DFT results

When the reaction Ir(MeCp)(chd)* + O* → Ir(cyclo[C(CH2)CHCHCHCH])(chd)* + OH* on Ir(211) (chd: 1,3-cyclohexadiene) is calculated with optB88-vdW//rev-vdW-DF2 (remark: the same calculation in rev-vdW-DF2 missed its lab check), the activation barrier with respect to the separately adsorbed reactants is 2.23 eV.